compound  space group  case  functional  remark  result  experiment
Al5 As3 Ga1 Sb3  Pm, no. 6  V(Sb)× defect (site 3 of 3), 24 atoms per supercell, pure elements as reference  DFT-LDA  doubtful: it includes the strain energy of another functional's geometry  defect formation energy 3.61 eV  -
Ni2Sn  P63/mmc  (11-20) surface, 8.5 Å film  HSE06 hybrid DFT  doubtful: it includes the strain energy of another functional's geometry  surface energy 1.41 J/m²  -
TiTaWRu  P4mm  -  DFT (PBEsol)  -  Debye temperature from elastic constants 358.3 K  -
Hf2 Mo1 Si2  P4/mbm, no. 127  -  OFR2  -  formation enthalpy -0.77 eV atom⁻¹  -
Al1 As4 Ga6 P3  Cm, no. 8  -  DD-PBE0  -  theoretical widest band gap in the vicinity of the Fermi level 1.577 eV; theoretical HOMO-LUMO gap 1.577 eV  -
Ru3 Ti2 Zr1 (110)  P4/mmm, no. 123  4.4 Å thick film  r2SCAN meta-GGA  -  density of electronic states g(E) within roughly 0.2 eV on either side of the Fermi level 0.766 states/eV per atom  -
Ru7Ir5  P3m1  Co substituting for Ru (site 4 of 7), 14.3% Co  optB86b-vdW+SOC  -  density of electronic states g(E) within roughly 0.4 eV on either side of the Fermi level 0.996 states/eV per atom; net μ_spin per cell 1.116 μB; largest on-site spin moment 1.127 μB; largest absolute orbital contribution to an atom's magnetic moment 0.059 μB  -
Mo1 Nb1 W4  P3m1, no. 156  V(W)× defect (next to 8 W), 36 atoms per supercell, pure elements as reference  SOGGA  doubtful: it includes the strain energy of another functional's geometry  defect formation energy 4.77 eV  -
As1 Ga2 P1  Pmc21, no. 26  Al(Ga) defect (site 4 of 4), 6.25% Al-doped  HSE06 hybrid DFT  -  theoretical widest band gap in the vicinity of the Fermi level 1.954 eV; theoretical HOMO-LUMO gap 1.954 eV  undoped GaP0.5As0.5 (alloy, F-43m): band gap 2.05 eV
Ir2 Sn3 Ti3  P-62m, no. 189  Hf(Ti) defect, 1/9 substitution  r²SCAN-L  doubtful: it includes the strain energy of another functional's geometry  substitution energy E_sub -0.08 eV  -
Ag5 Al3  R3m, no. 160  Si(Al) defect (site 1 of 3), 1/12 substitution  DFT-LDA  doubtful: it includes the strain energy of another functional's geometry  substitution energy E_sub 0.44 eV  -
Al1 Y2 Zn1  Fm-3m, no. 225  Ga(Zn) defect, 1/8 substitution  HSE06 hybrid DFT  -  substitution energy E_sub -0.52 eV  -
CdI2-type TiTe2  -  2D sheet, layer count 3  DFT (PBEsol)  -  density of electronic states g(E) within roughly 0.2 eV on either side of the Fermi level 0.482 states/eV per atom  -
InSbSe2  R-3m  (10-10) surface, 12.0 Å film  DFT (PBEsol)  -  electron affinity χ 4.27 eV  -
Au1 Ge5 Y8  I-4, no. 82  V(Y)× defect (next to 3 Ge), 28 atoms per supercell, pure elements as reference  HSE06 hybrid DFT  doubtful: it includes the strain energy of another functional's geometry  defect formation energy 3.10 eV  -
Br6 Li2 Pd1  P-31m, no. 162  2D sheet, 1 layer thick  DFT-LDA  -  formation enthalpy -1.12 eV atom⁻¹  -